Calculated properties

crystal, space group, case, method, remark, result
the gas-phase reaction Ga(NMe2)2(OH) → Ga(NMe2)(OH) + NMe2, -, -, ωB97M-V//PBE0-D3(BJ), not checked against measurements, bond dissociation enthalpy at 298 K 299.4 kJ/mol; Gibbs energy of reaction at 298 K and 1 bar 244 kJ/mol; Gibbs energy of reaction at 500 K and 1 bar 206 kJ/mol; Gibbs energy of reaction at 700 K and 1 bar 169 kJ/mol
amorphous Al₂O₃ with a surface OH density of 7.2 nm⁻², -, "N atom (bonded to H, and to O and 2 Al of the surface) of intact adsorbed NH, adsorbed at an areal density of 0.90/nm²", r²SCAN ΔSCF on r²SCAN+rVV10 geometries, "one small patch, and a learned potential made the glass; the surface is metastable, as it has a lower form; at best metastable, as a reacted form is lower; a bond of the surface opens", "core-level N 1s binding energy (from the vacuum level of the adsorbate-free surface, calibrated to one measured line) 404.67 eV"
the reaction HCOOH* → CHOH* + O* on Ru(0001) precovered with 1.9 (EtCp) per nm², -, 1.59 nm² cell, r²SCAN+rVV10//rev-vdW-DF2, the same calculation in rev-vdW-DF2 missed its lab check on clean surfaces' barriers; an adsorbed state may be short-lived, reverse activation barrier from the separately adsorbed products 1.36 eV
"fragmentation of adsorbed SiH₃SiH₂ into SiH₃ and SiH₂ adspecies on Si-terminated TiSi₂(111), Strukturbericht C54", -, -, harmonic transition-state theory on r²SCAN+rVV10//rev-vdW-DF2, the same calculation in rev-vdW-DF2 missed its lab check on barriers, "log10 of the forward rate constant in s⁻¹ (200 °C) 10.1; log10 of the forward rate constant in s⁻¹ (300 °C) 10.5; log10 of the forward rate constant in s⁻¹ (400 °C) 10.8; log10 of the backward rate constant in s⁻¹ (300 °C, per site at unit coverages) 8.9"
gas-phase EI fragmentation pathway Sc(SH)₃ + e⁻ → [Sc(SH)₂]⁺ + SH + 2e⁻, -, -, PBE0-D3(BJ)//ωB97X-D3(BJ), not checked against measurements, thermochemical threshold energy at 0 K 10.59 eV
non-crystalline In–Ga–Zn oxide with [In]:[Ga]:[Zn] = 2:1:3, -, "O atom (neighbours Ga at 1.84 Å (which has 4 O), Zn at 1.92 Å (2 O), Zn at 2.08 Å (5 O), Zn at 2.18 Å (4 O); 3.16 Å from the defect) at an O vacancy holding two H (charge 0; as two H on metals; the missing O was bonded to 1 In and 2 Zn; nearest metals Zn at 2.2 Å, In at 2.2 Å, Zn at 2.4 Å, In at 2.9 Å and Zn at 3.2 Å)", r2SCAN meta-GGA, not checked against measurements; a learned potential made the glass; with the core hole its sign may differ, initial-state O 1s binding-energy shift (relative to its element's mean in the defect-free film) 0.34 eV; initial-state O 1s binding-energy shift (relative to the same atom without the defect) 0.45 eV
NH-covered Co/Si-terminated CoSi₂(110), -, in-plane cell area 1.21 nm², rev-vdW-DF2, the surface itself rearranges; at best metastable in rev-vdW-DF2, work function (12.4 per nm²) 3.02 eV; mean Bader charge per adsorbate (12.4 per nm²) -1.45 e
"H abstraction from adsorbed BHOC(CF₃)(CHC(CF₃)(O)), giving BOC(CF₃)(CHC(CF₃)(O))* + H*, on Ir(111)", -, -, rev-vdW-DF2, "this method missed its lab check; the barrier may be too low, as DFT didn't follow the whole path", activation barrier from the adsorbed reactant 0.21 eV
gas-phase protolysis Ir(MeCp)(chd) + N2H4 → Ir(NH2NH)(chd) + MeCpH, -, "MeCpH: 1-methylcyclopentadiene, chd: 1,3-cyclohexadiene", r²SCAN-D4//ωB97X-D3(BJ), the same calculation in ωB97M-V missed its lab check on transition metals' reaction enthalpies, reaction enthalpy at 298 K 136.9 kJ/mol
dissociative attachment process e + C₂H₅ → H + CH₃CH⁻ in the gas phase, -, parent molecule: ethyl radical, PBE0-D3(BJ)//ωB97X-D3(BJ), not checked against measurements, thermochemical threshold energy at 0 K 4.26 eV
isolated Ta adatom on C40-type TaSi₂(101̄1) with Si termination, -, "topmost atoms moved to the most favorable positions found, as-cut periodicity retained", RPBE, the same calculation in r2SCAN missed its lab check on pure metals' adatoms; its lowest form is Ta on Si's site plus Si adatom; a lower path may exist, "migration barrier (along [010]) 1.41 eV; activation energy of diffusion, formation plus migration (along [010], stoichiometric crystal at 300 °C) 2.84 eV; saddle-point energy relative to the unreconstructed defect (along [010]) 1.24 eV; migration barrier (across [010]) 1.51 eV; activation energy of diffusion, formation plus migration (across [010], stoichiometric crystal at 300 °C) 2.94 eV; migration barrier counted from the lowest metastable state on its path (across [010]) 1.35 eV"
InGaZnO₄ quenched into the amorphous state at 3 K ps⁻¹, -, "O atom (bonded to 2 In and 1 Ga; to 2 In and 2 Ga without the defect; 3.31 Å from the defect) at an O vacancy (charge +2; the missing O was bonded to 1 In, 1 Ga and 2 Zn; nearest metals Zn at 1.8 Å, Zn at 1.8 Å, Ga at 2.7 Å, In at 3.0 Å and Zn at 3.0 Å)", r2SCAN meta-GGA, "not checked against measurements; a learned potential made the glass; includes a lasting rearrangement of the glass; without the cell's charged background, about 0.2 eV higher per unit of positive charge; with the core hole its sign may differ", initial-state O 1s binding-energy shift (relative to its element's mean in the defect-free film) -0.50 eV; initial-state O 1s binding-energy shift (relative to the same atom without the defect) -0.24 eV
SiFN(CH₃)₂ adsorbed on the Si-terminated Mo₃Si(110) surface, -, -, rev-vdW-DF2, this method missed its lab check, "formation energy (against CH4(g), NH3(g), SiH4(g), HF(g) and H2(g)) -1.09 eV"
"Co (0001), bare", -, "MoO2Cl2 adsorbed on a full inhibitor layer of butanethiol (bound by BuSH → C4H9S* + ½ H2; 6.1 per nm²), less one molecule per cell,, A = 1.47 nm² per cell", transition-state theory on rev-vdW-DF2//r²SCAN+rVV10, not checked against measurements; with estimated vibrations, Arrhenius activation energy of molecular desorption (400 °C) 1.59 eV; log10 of the rate constant of molecular desorption in s⁻¹ (250 °C) 1.9; log10 of the rate constant of molecular desorption in s⁻¹ (400 °C) 5.3; log10 of the rate constant of molecular desorption in s⁻¹ (550 °C) 7.5
cubic gallium monoarsenide, -, Fe_Ga, HSE06 hybrid DFT, -, "distance from the Fe atom to its nearest neighbour, As (charge 0) 2.44 Å; displacement of the Fe atom from the lattice site (charge 0) 0.04 Å; distance from the Fe atom to its nearest neighbour, As (charge -1) 2.44 Å; displacement of the Fe atom from the lattice site (charge -1) 0.05 Å"
"O2 adsorbed on hydroxylated monoclinic ZrO2(-111), with 4.5 bridging OH per nm²", -, "coverage 0.75 per nm², intact", r²SCAN+rVV10, -, shortest bond from adsorbate O to surface Zr 2.71 Å; largest change in O-O bond length on adsorption 0.001 Å
lithium metaniobate, R3c, "LiNbO₃-type phase, stretched in the [101̄1] direction under uniaxial stress conditions", r2SCAN meta-GGA, past the first instability in r2SCAN, volume change (at 9.4% tensile strain) 6.4 %
bare (111)-oriented copper surface, -, "ordered monolayer of the carboxylic acid C13H26O2 (R-COOH → RCOO* + ½ H2, R = dodecyl), grafting density 3.64 molecules/nm², 1 per simulation cell", optB88-vdW on rev-vdW-DF2 geometries, not checked against measurements; noisy by about 0.05 eV, work function of the uncoated surface 5.08 eV
gas-phase dissociative electron attachment e⁻ + MoO2(acac) → MoO2 + acac⁻, -, acac: acetylacetonato, r²SCAN-D4//ωB97X-D3(BJ), not checked against measurements, thermochemical threshold energy at 0 K 2.45 eV
"bond-breaking step SiH₄* → SiH₃* + H* on oxygen-precovered molybdenum (110), 10.7 O nm⁻²", -, in-plane cell area 1.12 nm², r²SCAN+rVV10//rev-vdW-DF2, the same calculation in rev-vdW-DF2 missed its lab check on clean surfaces' barriers; the layer has a lower arrangement that the search missed; any barrier to entering the layer is left out, energy of the transition state relative to the gas-phase reactant -0.28 eV
gas-phase reaction Ru(chd)(CO)2 + Si(OH)(OSiH3)3 → RuH(OSi(OSiH3)3)(chd)(CO)2, -, "second reactant: a molecular model of a lone silanol; surface modeled: silica; chd: 1,3-cyclohexadiene", PBE0-D3(BJ)//ωB97X-D3(BJ), "not checked against measurements; part of the path wasn't followed, so the barrier may be higher", "activation enthalpy at 298 K (from separated reactants, singlet path) 63.6 kJ/mol"
gas-phase reaction cod → cyclo[CH2CH2CHCHCH2CHCHCH] + H, -, "cod: 1,5-cyclooctadiene", PBE0-D3(BJ), not checked against measurements, reaction enthalpy at 298 K 336.7 kJ/mol; reaction entropy at 298 K and 1 bar 127 J/(mol K)
rhombohedral perovskite lanthanum aluminium oxide, -, "(V_O + V_La) complex, charge -1, atom: O with 2 Al at 1.86 Å and 3 La at 2.54 to 2.65 Å, 2.7 Å from the defect", r2SCAN meta-GGA, -, Bader charge of O (ground state) -1.55 e; change in the Bader charge of O (from the perfect crystal) 0.00 e
beta-gallium sesquioxide, C2/m, "Gaᵢ, overall spin moment 1 μB when the defect charge is +2, 0 μB when it is +1", HSE06 hybrid DFT, "one charge is never the lowest (negative U); the host also self-traps holes; from an extrapolated curve; such barriers missed their lab check, and real ones can be far lower", Marcus capture barrier (hole capture at charge +1) 1.29 eV